Simulation summary

* TiNbInC (P-3m1): PBEsol formation energy -0.6 eV per atom
* Sr3HfTiO7 (I4mm): vdW-DF-cx (remark: doubtful: it includes the strain energy of another functional's geometry) formation energy -3.4 eV per atom